{"compound": "aqueous reaction with reactants H₂O₂ and SiH(SiH₃)₃ and products Si(OOH)(SiH₃)₃ and H₂", "system": "in pure water, 1 M undissociated molecules, continuum solvation only", "method": "r2SCAN-D4/SMD//B3LYP-D4", "remark": "checked against only a few measurements", "Gibbs free energy of reaction at 25 °C [kJ/mol]": -27.2}